First-principles data

At the PET-MAD-S 1.6 (machine-learned potential) level, Bi substituting for Sn (site 1 of 2) in Au4Hf2ZrSn4 (space group Fmm2) (1 in 12) shows a substitution energy E$_{sub}$ of 0.7 eV.